Calculated properties

r²SCAN gives a dilute Cu solute in WFe3B4 (space group Pm) a dissolution energy of copper of 0.90 eV, a heat of solution of copper at its solubility limit of 0.90 eV, a ΔV per Cu atom of 0.8 Å3 and a change in heat of solution ΔH_sol on going from the elemental reference to saturation of 0.00 eV.